Compound  Symmetry  Case  Functional  Remark  Result  measured
AlAs2Ga2P  #156  -  HSEsol  -  theoretical band gap 1.9 eV  -
Mg2Se2SnTe  #156  at 1.5 GPa  WC  -  volume 24 Å³ per atom  -
Ti3Cu  Pm-3n  on the lattice of Ti3Au  LDA (VWN)  doubtful: the average over energy may be far from the value at the Fermi level itself, and can even change the other way  density of states within about 0.2 eV of the Fermi level 1.406 states/eV per atom  -
In6MoO12  #148  -  HSEsol  -  theoretical smallest direct gap 3.672 eV  -
4H-SiC  P63mc  -1.5% biaxial strain in the (10-10) plane  GFN1-xTB (tight binding)  -  hole mass (harmonic mean over directions) 0.906 m_e; energy relative to the unstrained cell 7.386 meV/atom; mean in-plane stress, positive in tension -7.095 GPa  unstrained SiC (4H, P63mc): hole mass = 1 m_e (density-of-states)
berlinite (aluminium orthophosphate)  -  +0.8% (0001) biaxial strain  PBEsol  -  lattice constant a 5.027 Å; lattice constant c 11.01 Å; density 2.522 g/cm³; mean distance to the nearest neighbour 1.570 Å; shortest distance from Al to its first shell of neighbours 1.744 Å; longest distance from Al to its first shell of neighbours 1.749 Å  unstrained AlPO4 (berlinite, P3121): density = 2.56 g/cm³; unstrained AlPO4 (quartz type (C8), P3121): a = 4.9 Å
S2SeSn3  #164  -  PET-OMAD-S (machine-learned potential)  -  formation energy -0.5 eV per atom  -
MoSe2Te2W  #156  at 1.5 GPa  HSE06  -  theoretical band gap 0.9 eV  -
monoclinic HfO2  P21/c  -1% biaxial strain in the (001) plane  PBE  doubtful  hole mass (harmonic mean over directions) 2.576 m_e  -
GeSb2Se2Te2  #44  at 2 GPa  r²SCAN  -  lattice constant a 5.733 Å; lattice constant b 5.949 Å; lattice constant c 11.75 Å; density 6.043 g/cm³; mean distance to the nearest neighbour 2.686 Å; shortest distance from Se to its first shell of neighbours 2.421 Å  -
Li3Ag  I4/mmm  -  PBE  -  formation energy -0.1 eV per atom  -
Al10Eu2Os3  #127  -  PBE+U  -  volume 18 Å³ per atom  -